Q: What does DD-PBE0 on HSE06 geometries give for a vanadium substitutional on In in bixbyite indium(III) oxide in Ia-3 (charge 0, spin 1, on the In site with 6 O at a mean 2.19 Å, about C2 symmetry, nucleus: In with 6 O at 2.16 to 2.21 Å, 3.34 Å from the atom with the most spin, mean of 2 alike)?
A: The quadrupolar coupling constant C_Q of ¹¹⁵In is 166 MHz and the local spin population from Voronoi analysis is 0.004 electrons.